Simulation summary

Y3Ag2Al7 in C2/m, no. 12, point defect Ga_Al (6-fold site), 1-in-21 replacement; DFT (r2SCAN); substitution energy E_sub: -0.04 eV
ZnO in P3m1, no. 156, point defect Cd_Zn (site 6 of 6), 1-in-18 replacement; PET-OMat-S+D3(BJ) (machine-learned potential); substitution energy E_sub: 1.06 eV
Ir5Rh in Amm2, no. 38, point defect Pd_Rh, 1-in-6 replacement; DFT (r2SCAN); substitution energy E_sub: 0.49 eV
perovskite YGaO3, point defect S_O (4-fold site), 1-in-24 replacement; hybrid DFT (HSE06); substitution energy E_sub: 4.51 eV
Nb5Te4 in I4/m, I substituting for Te, 1 in 12; hybrid DFT (HSE06) (remark: doubtful: the cells may differ in a second way, such as a distortion that only some of them made, so their differences needn't come from the stated change); substitution energy E_sub: 1.05 eV
monoclinic YNbO4, point defect Sc_Nb, 1-in-4 replacement; hybrid DFT (HSE06); substitution energy E_sub: 3.71 eV
GeSi2O6 in C2/c, no. 15, vanadium replacing Ge, 1-in-4 replacement; DFT (r2SCAN); substitution energy E_sub: -1.83 eV
Ge15Si in Fmm2, no. 42, point defect Al_Ge (site 4 of 5), 1-in-30 replacement; PET-OMat-S+D3(BJ) (machine-learned potential); substitution energy E_sub: 0.34 eV
Hf6In5Sb in Cmmm, no. 65, point defect Zn_In (site 2 of 3), 1-in-15 replacement; MACE-MPA-0 (machine-learned potential); substitution energy E_sub: 0.08 eV
Mg4Zn3 in R-3, Cu substituting for Mg (next to 8 Mg and 6 Zn), 1 in 16; DFT (r2SCAN); substitution energy E_sub: -0.28 eV
ZrTi2Mo in P4/mmm, no. 123, point defect W_Ti, 1-in-16 replacement; hybrid DFT (HSE06) (remark: doubtful: the cells may differ in a second way, such as a distortion that only some of them made, so their differences needn't come from the stated change); substitution energy E_sub: -0.28 eV
ZrTi2N3 in P-3m1, no. 164, point defect C_N (site 4 of 4), 1-in-24 replacement; hybrid DFT (HSE06); substitution energy E_sub: 1.64 eV
ZrTiSe4 in P2/m, Sb substituting for Ti, 1 in 4; HSE06+D3(BJ) (remark: doubtful: it includes the strain energy of another functional's geometry); substitution energy E_sub: 3.66 eV
AuSb4Te7 in P-3m1, no. 164, point defect Sn_Sb (site 2 of 2), 1-in-12 replacement; HSE06+D3(BJ); substitution energy E_sub: -0.31 eV
CdInSbTe in R3m, no. 160, point defect As_Sb, 1-in-7 replacement; DFT (r2SCAN); substitution energy E_sub: -0.19 eV
Li2BaCaP2 in P-3m1, no. 164, point defect Cs_Ba, 1-in-4 replacement; rSCAN (remark: doubtful: it includes the strain energy of another functional's geometry); substitution energy E_sub: 2.74 eV